SnZnCa (P6$_3$mc, No. 186), structure optimized with r2SCAN by HSE06 => ballistic conductance per area (across the (0001) plane) 0.0512 ×10¹⁵ S/m², ballistic conductance per area (across the (10-10) plane) 0.0756 ×10¹⁵ S/m², ballistic conductance per area (across the (11-20) plane) 0.0765 ×10¹⁵ S/m², ballistic conductance per area (across the (10-11) plane) 0.0711 ×10¹⁵ S/m²